DFT-PBE predicts that a 2D form of BiS3Sb (lattice parameters set to BiSbSe3 values) (remark: doubtful) has an EA of 5.69 eV.